According to DFT (r2SCAN), orthorhombic S4TeZn5 (Imm2) has a bulk modulus of 71 GPa.
According to PET-OMat-S (machine-learned potential), tetragonal Ge2LaMgPt (I-4m2) has a bulk modulus of 90 GPa.
According to DFT (r2SCAN), tetragonal Al3Co4Si (P4/mmm) has a bulk modulus of 201 GPa.
According to DFT (r2SCAN), cubic Cr2TiW (Fm-3m) has a bulk modulus of 239 GPa.
According to PBEsol+D3(BJ), cubic BiKNa2 (Fm-3m) (in the unit cell of KNa2Sb) has a bulk modulus of 26 GPa.
According to PET-MAD-S 1.6 (machine-learned potential), rhombohedral Al2GaIn2N5 (R3m) has a bulk modulus of 172 GPa.
According to DFT (PBEsol), tetragonal FeMn3Rh2 (P4/mmm) has a bulk modulus of 215 GPa.
At the SevenNet-l3i5 (machine-learned potential) level, tetragonal Ag5InSr (I-4m2) shows a bulk modulus of 60 GPa.